| crystal | symmetry | system | functional | remark | electron affinity [eV] |
|---|---|---|---|---|---|
| ordered PbSnS1.5Se0.5 | P4mm | (110) facet, 11.7-Å-thick slab | GGA-PBEsol | - | 3.40 |
| InAl2NAs2 | Cm | (010) surface, 3.7 Å film | LDA | - | 4.07 |
| BaSF | C2/m | (100) surface, 11.7 Å film | LDA | - | 1.52 |
| ordered InSe0.75S0.25 | - | V_{In}× (site 8 of 8) in a sheet, 32-site supercell | HSE03 | doubtful | 5.90 |
| SnCd3K2P4 | Cm | (010) facet, 8.6-Å-thick slab | r²SCAN | - | 3.55 |
| HfZnN2 | P3m1 | (11-20) facet, 8.1-Å-thick slab | HSE12 | - | 1.70 |
| SrPSe3 | P21/c | (110) surface, 9.2 Å film | vdW-DF3-opt1 | - | 4.86 |
| MgSO4 | I41/amd | (100) facet, 9.9-Å-thick slab | LDA | - | 2.58 |
| Ca3N2 | C2/m | (100) surface, 12.1 Å film | r²SCAN | - | 1.87 |
| InSbSe2 | R-3m | (10-10) surface, 9.6 Å film | HSE12s | - | 4.05 |
| BeMgSe2 | I-42d | (110) facet, 4.0-Å-thick slab | GGA-PBEsol | - | 2.90 |
| LuGdO3 | Pnma | (001) facet, 8.4-Å-thick slab | HISS | - | 1.82 |
| TiNa2O3 | C2/c | (001) facet, 10.0-Å-thick slab | PBEsol+U | - | 1.32 |
| WTe2 | P-6m2 | sheet, 1 layer | LDA+SOC | - | 3.97 |
| TiSn3S7Se | Pm | sheet, 2 layers | r2SCAN+D3(BJ) | doubtful | 5.93 |
| ordered PbSe0.5Te0.5 | I41/amd | (110) facet, 8.9-Å-thick slab | HSE | - | 3.54 |